Relaxed structures from a DFT study of SiHI2 adsorbed on Si-terminated TaSi2(10-12) precovered with 7.9 Br per nm²

They can include metastable forms and reference structures, such as a clean host or a free molecule. Learned potentials proposed many of the starting structures, and made any amorphous part.

A slab (Br12HI2Si61Ta27), relaxed in rev-vdW-DF2 with the first 45 atoms held:
103
Lattice="14.3049 0 0 -4.6427 10.6756 0 0 0 25" pbc="T T F"
Si 10.787 1.638 6
Si 6.519 2.264 6.038
Si -0.298 5.197 6
Si 9.74 5.822 6.038
Si 2.923 8.755 6
Si -1.344 9.381 6.038
Si 13.721 0.529 6.488
Si 2.636 4.087 6.488
Si 5.857 7.646 6.488
Ta 8.317 0.564 6.88
Si 4.068 1.101 6.86
Ta 11.538 4.123 6.88
Si 7.289 4.66 6.86
Ta 0.454 7.681 6.88
Si 10.509 8.218 6.86
Ta 0.257 3.004 7.31
Ta 3.478 6.563 7.31
Ta 6.698 10.121 7.31
Ta 1.67 0.107 7.74
Ta 4.891 3.665 7.74
Ta 8.112 7.224 7.74
Si 9.069 3.049 7.759
Si -2.015 6.607 7.759
Si 1.205 10.166 7.759
Si 12.182 1.921 8.132
Si 1.098 5.48 8.132
Si 4.319 9.038 8.132
Si 6.761 2.045 8.581
Si 2.493 2.671 8.62
Si 9.981 5.604 8.581
Si 5.714 6.229 8.62
Si -1.103 9.162 8.581
Si 8.935 9.788 8.62
Si 9.695 0.936 9.069
Si -1.389 4.494 9.069
Si 1.831 8.053 9.069
Si 0.042 1.508 9.442
Si 3.263 5.067 9.442
Si 6.483 8.625 9.442
Ta 4.291 0.971 9.461
Ta 7.512 4.53 9.461
Ta 10.733 8.088 9.461
Ta 10.536 3.411 9.891
Ta -0.548 6.97 9.891
Ta 2.672 10.528 9.891
Ta 11.94 0.51 10.252
Si 5.037 3.468 10.317
Ta 0.858 4.084 10.296
Si 8.276 7.002 10.321
Ta 4.099 7.619 10.313
Si -2.783 10.596 10.36
Si 8.176 2.313 10.68
Si 11.371 5.889 10.69
Si 0.282 9.423 10.681
Si 4.935 10.207 11.11
Si 12.812 3.126 11.184
Si 1.68 6.64 11.239
Si 9.132 9.566 11.201
Si 2.604 2.462 11.307
Si 5.935 6.025 11.282
Si 5.664 1.361 11.728
Si -2.215 8.469 11.7
Si 8.845 4.93 11.765
Ta 3.519 4.992 11.948
Ta 6.764 8.549 11.928
Ta 0.197 1.415 12.042
Si 10.389 1.877 12.099
Si -0.781 5.45 12.111
Si 2.44 8.95 12.054
Ta 6.529 3.751 12.431
Ta 9.777 7.361 12.398
Ta 3.324 0.181 12.573
Si 12.184 0.292 12.829
Ta 7.99 0.788 12.772
Ta 11.085 4.385 12.774
Ta 0 8.002 12.844
Si 4.475 8.067 12.913
Si 4.183 2.859 13.101
Si -3.752 9.929 13.143
Si 1.279 4.836 13.204
Si 7.432 6.417 13.296
Si 1.063 10.279 13.439
Si 8.801 3.09 13.467
Si -2.26 6.613 13.701
Si 12.587 2.534 13.788
Si 5.407 10.146 13.82
Si 0.621 2.858 14.238
Br 4.13 6.248 14.28
Br 3.281 1.717 14.914
Br 1.036 6.748 14.94
Br 9.557 8.739 14.854
Br -1.33 9.232 14.897
Br 6.052 3.602 15.048
Br 9.831 4.108 15.225
Br 6.898 0.27 15.288
Br 7.345 6.527 15.587
Br 12.116 1.537 15.874
Br -2.174 6.267 16.016
Br 5.425 9.463 16.005
Si 0.626 2.986 16.624
H -0.56 3.636 17.238
I 2.557 4.378 17.379
I 1.006 0.773 17.7

A slab (Br12HI2Si61Ta27), relaxed in rev-vdW-DF2 with the first 45 atoms held:
103
Lattice="14.3049 0 0 -4.6427 10.6756 0 0 0 25" pbc="T T F"
Si 10.787 1.638 6
Si 6.519 2.264 6.038
Si -0.298 5.197 6
Si 9.74 5.822 6.038
Si 2.923 8.755 6
Si -1.344 9.381 6.038
Si 13.721 0.529 6.488
Si 2.636 4.087 6.488
Si 5.857 7.646 6.488
Ta 8.317 0.564 6.88
Si 4.068 1.101 6.86
Ta 11.538 4.123 6.88
Si 7.289 4.66 6.86
Ta 0.454 7.681 6.88
Si 10.509 8.218 6.86
Ta 0.257 3.004 7.31
Ta 3.478 6.563 7.31
Ta 6.698 10.121 7.31
Ta 1.67 0.107 7.74
Ta 4.891 3.665 7.74
Ta 8.112 7.224 7.74
Si 9.069 3.049 7.759
Si -2.015 6.607 7.759
Si 1.205 10.166 7.759
Si 12.182 1.921 8.132
Si 1.098 5.48 8.132
Si 4.319 9.038 8.132
Si 6.761 2.045 8.581
Si 2.493 2.671 8.62
Si 9.981 5.604 8.581
Si 5.714 6.229 8.62
Si -1.103 9.162 8.581
Si 8.935 9.788 8.62
Si 9.695 0.936 9.069
Si -1.389 4.494 9.069
Si 1.831 8.053 9.069
Si 0.042 1.508 9.442
Si 3.263 5.067 9.442
Si 6.483 8.625 9.442
Ta 4.291 0.971 9.461
Ta 7.512 4.53 9.461
Ta 10.733 8.088 9.461
Ta 10.536 3.411 9.891
Ta -0.548 6.97 9.891
Ta 2.672 10.528 9.891
Ta 11.937 0.52 10.252
Si 5.044 3.471 10.326
Ta 0.855 4.083 10.298
Si 8.271 6.989 10.312
Ta 4.1 7.628 10.316
Si -2.802 10.604 10.318
Si 8.189 2.321 10.69
Si 11.372 5.874 10.692
Si 0.29 9.424 10.676
Si 4.934 10.227 11.12
Si 12.802 3.121 11.187
Si 9.13 9.59 11.2
Si 2.62 2.485 11.291
Si 5.925 6.013 11.278
Si 1.689 6.643 11.259
Si 5.678 1.372 11.74
Si -2.182 8.509 11.687
Si 8.875 4.933 11.835
Ta 6.765 8.559 11.928
Ta 0.214 1.413 12.014
Ta 3.53 4.973 11.953
Si -0.774 5.456 12.107
Si 2.438 8.976 12.055
Si 10.367 1.932 12.155
Ta 3.344 0.228 12.404
Ta 6.588 3.741 12.408
Ta 9.766 7.398 12.361
Si 12.163 0.324 12.821
Ta 7.987 0.816 12.785
Ta 11.148 4.446 12.841
Ta 0.009 7.996 12.875
Si 4.474 8.082 12.906
Si -3.715 9.933 13.124
Si 4.194 2.837 13.176
Si 1.287 4.678 13.165
Si 7.437 6.385 13.26
Si 1.021 10.264 13.465
Si -2.293 6.815 13.569
Si 8.876 3.114 13.723
Si 12.633 2.521 13.789
Si 5.408 10.15 13.823
Si 0.671 2.728 14.245
Br 4.091 6.287 14.284
Br 9.452 8.798 14.816
Br 3.256 1.257 14.912
Br 0.946 6.526 14.915
Br 5.761 3.518 14.962
Br -1.513 8.565 15.185
Br 6.898 0.267 15.293
Br 11.56 5.273 15.438
Br 7.469 6.32 15.541
Br 12.159 1.593 15.887
Br 8.952 3.062 16.012
Br 5.516 9.426 15.989
Si 0.716 2.907 16.62
H -0.42 3.667 17.205
I 2.729 4.217 17.299
I 0.947 0.743 17.817

A slab (Br12Si60Ta27), relaxed in rev-vdW-DF2 with the first 45 atoms held:
99
Lattice="14.3049 0 0 -4.6427 10.6756 0 0 0 25" pbc="T T F"
Si 10.787 1.638 6
Si 6.519 2.264 6.038
Si -0.298 5.197 6
Si 9.74 5.822 6.038
Si 2.923 8.755 6
Si -1.344 9.381 6.038
Si 13.721 0.529 6.488
Si 2.636 4.087 6.488
Si 5.857 7.646 6.488
Ta 8.317 0.564 6.88
Si 4.068 1.101 6.86
Ta 11.538 4.123 6.88
Si 7.289 4.66 6.86
Ta 0.454 7.681 6.88
Si 10.509 8.218 6.86
Ta 0.257 3.004 7.31
Ta 3.478 6.563 7.31
Ta 6.698 10.121 7.31
Ta 1.67 0.107 7.74
Ta 4.891 3.665 7.74
Ta 8.112 7.224 7.74
Si 9.069 3.049 7.759
Si -2.015 6.607 7.759
Si 1.205 10.166 7.759
Si 12.182 1.921 8.132
Si 1.098 5.48 8.132
Si 4.319 9.038 8.132
Si 6.761 2.045 8.581
Si 2.493 2.671 8.62
Si 9.981 5.604 8.581
Si 5.714 6.229 8.62
Si -1.103 9.162 8.581
Si 8.935 9.788 8.62
Si 9.695 0.936 9.069
Si -1.389 4.494 9.069
Si 1.831 8.053 9.069
Si 0.042 1.508 9.442
Si 3.263 5.067 9.442
Si 6.483 8.625 9.442
Ta 4.291 0.971 9.461
Ta 7.512 4.53 9.461
Ta 10.733 8.088 9.461
Ta 10.536 3.411 9.891
Ta -0.548 6.97 9.891
Ta 2.672 10.528 9.891
Ta 11.949 0.521 10.272
Si 5.046 3.458 10.305
Ta 0.851 4.081 10.299
Si 8.262 6.994 10.317
Ta 4.088 7.617 10.343
Si -2.78 10.579 10.328
Si 8.187 2.314 10.692
Si 11.345 5.888 10.693
Si 0.27 9.421 10.691
Si 2.692 2.446 11.131
Si 4.939 10.209 11.121
Si 12.815 3.125 11.169
Si 1.697 6.654 11.233
Si 9.128 9.565 11.188
Si 5.876 6.001 11.301
Si 5.716 1.357 11.674
Si -2.232 8.463 11.745
Si 8.86 4.911 11.757
Ta 6.769 8.548 11.942
Ta 0.281 1.458 12.026
Ta 3.461 4.88 12.016
Si 10.419 1.887 12.133
Si -0.863 5.46 12.102
Si 2.438 8.956 12.058
Ta 6.508 3.745 12.418
Ta 9.746 7.355 12.395
Ta 3.319 0.243 12.482
Si 12.247 0.344 12.85
Ta 8.01 0.77 12.798
Ta 11.108 4.38 12.793
Ta -0.024 8.038 12.889
Si 4.485 8.159 12.982
Si -3.742 9.917 13.101
Si 4.158 2.654 13.203
Si 1.163 5.374 13.214
Si 7.408 6.34 13.279
Si 1.055 10.311 13.433
Si 8.792 3.101 13.489
Si 12.854 2.66 13.733
Si 1.743 3.013 13.659
Si -2.293 6.639 13.728
Si 5.508 10.235 13.838
Br 4.106 6.225 14.303
Br 9.526 8.773 14.842
Br -1.383 9.701 14.936
Br 5.631 3.325 15.015
Br 1.014 6.958 15.122
Br 6.963 0.189 15.303
Br 9.942 3.969 15.278
Br 7.318 6.357 15.577
Br 12.95 2.01 15.928
Br 2.006 3.119 15.943
Br -2.261 6.503 16.035
Br 5.8 9.837 16.058
